{"formula": "CoV", "sg": "Pm-3m, #221", "xc": "MACE-MPA-0 (machine-learned potential)", "remark": "without LO-TO splitting", "ω_max(Γ) [1/cm]": 173}
{"formula": "ordered CdGa0.5Al0.5", "sg": "C2/m, #12", "xc": "r2SCAN", "remark": "without LO-TO splitting", "ω_max(Γ) [1/cm]": 195}
{"formula": "TlScCdF6", "sg": "P312", "xc": "mBEEF", "volume [Å^3/atom]": 19.0}
{"formula": "NaScIn2Cl6", "sg": "R3, #146", "xc": "HSE06", "theoretical band gap Eg [eV]": 4.29}
{"formula": "B1 ScS", "case": "[110] axis strained uniaxially by +1.2%", "xc": "r2SCAN", "D(E) averaged from about 0.2 eV below to about 0.2 eV above EF [states/eV per atom]": 0.518, "avg. Fermi velocity vF [10⁵ m/s]": 7.407, "E_strained − E_unstrained [meV per atom]": 1.055, "uniaxial stress σ (positive in tension) [GPa]": 1.523}
{"formula": "In2AlGaSe4", "sg": "P1, #1", "case": "-1.6% equibiaxial strain in (001)", "xc": "PBEsol", "longest Ga–X distance (X = first-shell neighbor) [Å]": 2.443, "εzz (z normal to the (001) plane) [%]": 1.427}
{"formula": "Ra3SrTe4", "sg": "Cmmm, #65", "xc": "DD-RSH-CAM", "theoretical lowest direct band-gap energy E_dir [eV]": 2.995}
{"formula": "CuAgB2Se4", "sg": "P-1, #2", "xc": "r2SCAN", "remark": "doubtful: the cell and its end members may not have kept one structure", "mixing enthalpy with respect to C2/m CuBSe2 and C2/m AgBSe2 [meV per atom]": -4.354}